Compound	Symmetry	Method	n(Po 6p) per atom summed over filled states	n(Br 4p) per atom summed over filled states	VBM-referenced center of mass of the occupied Br 4p partial DOS [eV]
Li2PoBr6	P-31m, no. 162	r2SCAN+rVV10	2.7	5.4	-1.30